First-principles data

compound  space group  system  method  remark  surface energy [J/m²]
tetragonal MgPtIn(110) surface  I4mm  slab thickness = 14.7 Å  rev-vdW-DF2  doubtful: it includes the strain energy of another functional's geometry  0.87
orthorhombic YScPd(001) surface  Pnma  slab thickness = 16.6 Å  WC  doubtful: it includes the strain energy of another functional's geometry  1.41
orthorhombic LaNi2Zn5(010) surface  Immm  slab thickness = 3.6 Å  GGA-PBEsol  -  1.30
monoclinic GeO2(001) surface  C2/m  slab thickness = 19.6 Å  HSE06  -  0.58